Computed values

Formula & Symmetry & Case & Functional & Remark & Result \\
\hline
cubic yttrium oxide & - & Zr substitutional on Y paired with an Al substitutional on Y (Zr_Y–Al_Y), ground-state configuration in each charge state & DD-r²SCAN & the supercell may bias an open shell's anisotropy; unreliable, as a carrier is only weakly bound; not checked against measurements & lower bound over defect orientations of the formation energy change per unit tensile biaxial strain in the (001) plane, defect charge 0 63 meV/%; upper bound over defect orientations of the formation energy change per unit tensile biaxial strain in the (001) plane, defect charge 0 221 meV/%; dE_f/dε for uniaxial stress ∥ [110] (ε > 0 in tension, q = 0, min. over orientations) -25 meV/%; dE_f/dε for uniaxial stress ∥ [110] (ε > 0 in tension, q = 0, max. over orientations) 136 meV/% \\
α-cristobalite SiO2(101) surface with 4.9 single silanol groups per nm² & - & O atom (in CHO2Ru; bonded to C and Ru; accepting an H bond from O; one of 2 alike) of the adsorbed product of the step O-Ru(C5H5)* + HCOOH → O-Ru(O2CH)* + CpH (earlier: RuCp2 binds at O-H and loses Cp as CpH), 0.61 nm⁻² coverage & r²SCAN+rVV10 & the product may have lower forms & length of the O–C bond 1.28 Å; length of the O–Ru bond 2.15 Å; H···acceptor distance of the hydrogen bond accepted from O 1.74 Å; z − z(top heavy atom of the adsorbate-free surface) 1.5 Å \\
RuO4 adsorbed on H-terminated Ge(100)-(2×1) with one H per dimer atom & - & intact molecule, surface coverage 0.78 nm^-2 & rev-vdW-DF2//r²SCAN+rVV10 & not checked against measurements; the gap nearly closes, so it's sensitive to the cell and method; at best metastable, as a reacted form is lower in r2SCAN+rVV10 & adsorption energy, negative when adsorption is favourable -0.48 eV \\
gallium antimonide-I & - & Pd substitutional on Ga (Pd_Ga) & HSE06 & an unsure finite-size correction; may be too deep & ZPL (e⁻ capture at q = 0) 0.60 eV; relaxation energy for electron capture in charge state 0 0.18 eV; mean phonon energy of the q → q − 1 electron-capture transition with q = 0 16 meV; HR factor S, lower limit (e⁻ capture, charge state 0) 11.3; classical nonradiative multiphonon (NMP) barrier for electron capture in charge state 0 0.26 eV; luminescence band maximum for radiative capture of an electron by the defect with charge 0 0.43 eV \\
cation–anion codoped Pca2₁ HfO2 (Y on 3.12% of cation sites, H on 1.56% of anion sites) & - & at zero stress, single quasirandom Hf31YO63H supercell without domain walls, tensor axes: 1 long axis, 3 along P (P = 0 in fluorite) & PBEsol & not checked against measurements & stiffness tensor element c44 89 GPa; stiffness tensor element c55 89 GPa; stiffness tensor element c66 129 GPa \\
zinc orthostannate (Zn2SnO4) & P4122 & Ru substitutional on Sn (Ru_Sn) & DD-RSH-CAM & - & emission linewidth at room temperature for hole capture by the 0 charge state 0.61 eV \\
Si(111) surface terminated by one H per top-layer Si, after replacement of 7.8 per nm² of the H by F & - & one impact of a neutral 25 eV Ar atom, incident along the surface normal, on a trajectory passing 1.72 Å from the F atom 1.6 Å above the top and 1.72 Å from the Si atom at the top, substrate at 0 K, at the moment of maximum force on the projectile & r²SCAN molecular dynamics & the slab is thin for this impact; one trajectory, not a mean & depth z of the projectile (z = 0 at the topmost host atom, z > 0 below) -0.63 Å \\
breaking of the Si–N bond by an aqueous H2F3⁻ ion in a Si(OSiH3)(NH2)2-NHSiH3 cluster representing silicon oxynitride & - & 1 M etchant, 3 more waters treated explicitly, associative channel & r²SCAN-D4/SMD//B3LYP-D4 & this method missed its lab check; in ωB97M-V/SMD it lies below a neighboring minimum, so is no barrier from that side & Gibbs free energy of the fourth transition state (H transfer) relative to the separated reactants at 25 °C -63.3 kJ mol⁻¹ \\
a Si dangling bond (backed by two C and one N) with As in place of the Si near the interface of nitrided SiO2 on 4H-SiC(11-20) & - & 0.7 Å into the 4H-SiC from interface 2 & HISS & one site in one model; the same calculation in HSE06 missed its lab check & thermodynamic transition level ε(+1/0) relative to the 4H-SiC valence band maximum 0.21 eV \\
amorphous SiO2 with one OH group to six Si (modelled as Si36O75H6) & - & reaction Si-OH + CH3OH → Si-OCH3 + H2O of one molecule with one Si-OH bond, mean over 3 typical bonds & r²SCAN on r²SCAN+rVV10 geometries & barely checked against measurements; the glass is a bond-switching model; probably about 0.2 eV too low, to judge by coupled cluster on molecules; at some sites a higher saddle may lie on the way & saddle-point energy (isolated molecule + pristine glass taken as zero) 1.39 eV \\
shorted thin-film capacitor of wurtzite-structured Ga0.67Sc0.33N(0001) with Rh-terminated RhAl(001) as top and bottom electrodes & - & 8 cation layers thick, ordered alloy with zigzag minority-cation chains, CsCl-type RhAl strained to match the film, abrupt interfaces, single domain & LDA on r²SCAN+rVV10 geometries & the same calculation in HSE06 missed its lab check & electron barrier height for polarization directed away from the interface 2.00 eV; φ_Bn at the interface where P points from the film into the electrode 1.54 eV; depth of the valence-band maximum below the electrode Fermi level (P away from the interface) 1.07 eV; p-type SBH (polarization into the interface) 1.53 eV \\
polar orthorhombic (Pca21) HfO2 with Sc on 6.25% of the cation sites and compensating vacancies on 1.56% of the O sites & - & epitaxial constraint: polar phase (111), biaxial strain -3%, orientation of lowest energy for this phase, 1 SQS, Hf30Sc2O63 & HSE06 on r²SCAN+rVV10 geometries & not checked against measurements & total energy difference with respect to the Pca2_1 ferroelectric film -1.7 meV per formula unit \\
Ta-terminated θ-TaN(0001) surface, free of adsorbates & - & etch step NF3(g) → 2 F (each on 3 Ta) + NF (on 3 Ta) (NF3 breaking its N-F bond), cell area 0.89 nm² & r²SCAN+rVV10 & not checked against measurements; the surface is metastable, as it has a lower form & activation energy from the adsorbed state 0.03 eV; E_a,rev 11.71 eV; effective barrier, defined as the largest rise from any state to a later state 0.03 eV \\
beta-Ga2O3 & C2/m & C on O's site next to a vacancy of O, charge -1, spin 1/2, on the O site with 3 Ga at a mean 1.91 Å and the O site with 4 Ga at a mean 2.01 Å, about Cs symmetry, nucleus: O with 3 Ga at 1.83 to 1.95 Å, 3.53 Å from the atom with the most spin, mean of 2 alike & r²SCAN on HSE06 geometries & this charge is never the stable one & e²qQ/h for ¹⁷O 5.81 MHz; Voronoi atomic spin population ρ 0.012 electrons \\
a-In–Ga–Zn–O with cation ratio In:Ga:Zn = 3:2:1 & - & O atom (bonded to 2 Ga and 1 Zn; 3.90 Å from the defect) at an O vacancy (charge 0; the missing O was bonded to 3 In; nearest metals In at 1.7 Å, In at 2.0 Å, In at 2.3 Å, Ga at 3.0 Å and Ga at 3.5 Å) & r2SCAN & such values missed their lab check; a learned potential made the glass & ¹⁷O NMR quadrupolar coupling parameter C_Q 4.98 MHz; electric field gradient asymmetry parameter 0.54 \\
single Cu adatom on Mn-substituted Ta(110) (Mn in 1/4 of the top layer) & - & - & RPBE & the same calculation in r2SCAN+rVV10 missed its lab check on metal adatoms; the clean slab's structure differs between functionals; the added element's arrangement is assumed & adatom adsorption energy, E_ads = E(slab+atom) − E(slab) − E(atom) -3.271 eV \\